compound	space group	system	method	remark	result
cubic gallium arsenide	-	Ga_As-V_As complex, charge +2, spin 1/2, about Cs symmetry, nucleus: Ga with 4 As at 2.45 to 2.47 Å, 6.15 Å from the atom with the most spin, mean of 2 alike	DD-PBE0 on HSE06 geometries	probably depends on the cell's size	spin density integrated over the atom's Voronoi cell 0.018 electrons
4H-silicon carbide	-	Ca_Si defect, 4H polytype, charge 0, spin 1, on the quasi-cubic site of Si, about Cs symmetry, nucleus: Si with 4 C at 1.85 to 1.88 Å, 1.85 Å from the atom with the most spin, mean of 2 alike	DD-PBE0 on HSE06 geometries	-	spin density integrated over the atom's Voronoi cell 0.002 electrons
cubic indium phosphide	F4̄3m	In_P defect, charge 0, spin 1, about C3v symmetry, nucleus: P with 4 In at 2.53 to 2.56 Å, 4.34 Å from the atom with the most spin, mean of 3 alike	r²SCAN on HSE06 geometries	-	spin density integrated over the atom's Voronoi cell 0.030 electrons
monoclinic hafnium oxide	P2₁/c	Sn_Hf-Y_Hf complex, charge 0, spin 1/2, about C1 symmetry, nucleus: Y with 7 O at 2.15 to 2.39 Å, part of the defect, 4.5 Å from the atom with the most spin	DD-PBE0 on HSE06 geometries	-	spin density integrated over the atom's Voronoi cell 0.009 electrons
monoclinic zirconia	-	Ta_Zr-Hᵢ complex, charge +1, spin 1/2, about C1 symmetry, nucleus: Ta with 7 O at 2.06 to 2.20 Å and 1 H at 2.36 Å, part of the defect and with the most spin	HSE06 hybrid DFT	this charge is never the stable one	spin density integrated over the atom's Voronoi cell 0.662 electrons; local s-channel spin population (PAW-sphere projection) 0.079 electrons; integrated p spin density inside the atomic PAW sphere 0.002 electrons; d-orbital spin population in the atom's PAW sphere 0.657 electrons; f-projected spin magnetization within the atom's PAW sphere 0.001 electrons
ordered Hf₀.₅Zr₀.₅O₂	Pc	Al_Hf-W_Hf complex, polar orthorhombic phase, Hf and Zr in alternate (001) planes, charge -2, spin 3/2, about C1 symmetry, nucleus: O with 2 Zr at 2.01 to 2.14 Å and 1 W at 2.07 Å, 2.07 Å from the atom with the most spin	r²SCAN on HSE06 geometries	-	spin density integrated over the atom's Voronoi cell 0.106 electrons
diamond cubic silicon	Fd3̄m	Bi_Si-C_Si complex, charge 0, spin 1/2, about C3v symmetry, nucleus: Si with 4 Si at 2.35 to 2.36 Å, 9.35 Å from the atom with the most spin, mean of 3 alike	HSE06 hybrid DFT	-	spin density integrated over the atom's Voronoi cell 0.004 electrons; local s-channel spin population (PAW-sphere projection) 0.001 electrons
tetragonal strontium titanate	-	Ru_Ti defect, charge -1, spin 1/2, about C4h symmetry, nucleus: Ti with 6 O at 1.90 to 1.99 Å, 3.88 Å from the atom with the most spin, mean of 4 alike	r²SCAN on HSE06 geometries	some of the distortion may be the host's own	spin density integrated over the atom's Voronoi cell 0.002 electrons
zinc-blende gallium phosphide	-	Te_P-V_P complex, charge +1, spin 1/2, about C1 symmetry, nucleus: Ga with 3 P at 2.36 to 2.44 Å and 1 Ga at 2.70 Å, 3.74 Å from the atom with the most spin	r²SCAN on HSE06 geometries	this charge is never the stable one	spin density integrated over the atom's Voronoi cell 0.054 electrons
α-Al2O3	R-3c	Ca on Al's site next to Si on Al's site, charge -1, spin 1/2, about C1 symmetry, nucleus: Si with 3 O at 1.67 to 1.75 Å, part of the defect and with the most spin	HSE06 hybrid DFT	this charge is never the stable one	spin density integrated over the atom's Voronoi cell 0.510 electrons; local s-channel spin population (PAW-sphere projection) 0.255 electrons; integrated p spin density inside the atomic PAW sphere 0.139 electrons; d-orbital spin population in the atom's PAW sphere 0.007 electrons
wurtzite aluminum nitride	P6₃mc	Si_Al-Zr_Al complex, charge +1, spin 1/2, about C1 symmetry, nucleus: Al with 4 N at 1.86 to 1.95 Å, 3.27 Å from the atom with the most spin	HSE06 hybrid DFT	-	spin density integrated over the atom's Voronoi cell 0.012 electrons; local s-channel spin population (PAW-sphere projection) 0.001 electrons; integrated p spin density inside the atomic PAW sphere 0.003 electrons; d-orbital spin population in the atom's PAW sphere 0.002 electrons
hexagonal lanthanum oxide	-	Al_La-N_O complex, charge 0, spin 1/2, on the O site with 6 La at a mean 2.73 Å, about Cs symmetry, nucleus: La with 6 O at 2.39 to 2.74 Å and 1 N at 2.43 Å, 2.43 Å from the atom with the most spin	PBEsol on HSE06 geometries	this charge is never the stable one	spin density integrated over the atom's Voronoi cell 0.062 electrons
cassiterite (tin dioxide)	-	N_O-Zn_Sn complex, charge 0, spin 1/2, about C1 symmetry, nucleus: Sn with 5 O at 2.03 to 2.08 Å and 1 N at 2.17 Å, 2.17 Å from the atom with the most spin	DD-PBE0 on HSE06 geometries	-	spin density integrated over the atom's Voronoi cell -0.003 electrons
rutile titanium dioxide	-	Mo_Ti defect, charge -1, spin 3/2, about D2h symmetry, nucleus: Ti with 6 O at 1.92 to 2.00 Å, 3.56 Å from the atom with the most spin, mean of 4 alike	r²SCAN on HSE06 geometries	-	spin density integrated over the atom's Voronoi cell 0.054 electrons
low quartz (silica)	-	Sn_Si-Liᵢ complex, charge 0, spin 1/2, about C1 symmetry, nucleus: O with 1 Si at 1.60 Å, 1 Li at 1.83 Å and 1 Sn at 2.11 Å, 2.11 Å from the atom with the most spin	r²SCAN on HSE06 geometries	-	spin density integrated over the atom's Voronoi cell 0.165 electrons
wurtzite gallium nitride	-	Be_Ga-V_Ga complex, charge -1, spin 3/2, about C1 symmetry, nucleus: Ga with 4 N at 1.93 to 1.95 Å, 3.93 Å from the atom with the most spin	DD-PBE0 on HSE06 geometries	-	spin density integrated over the atom's Voronoi cell -0.003 electrons